{"formula": "tetragonal CoNi₄", "sg": "No. 87", "xc": "PBEsol", "vt (polycrystal) [km s⁻¹]": 3.522, "Debye temperature derived from elastic moduli [K]": 535.8}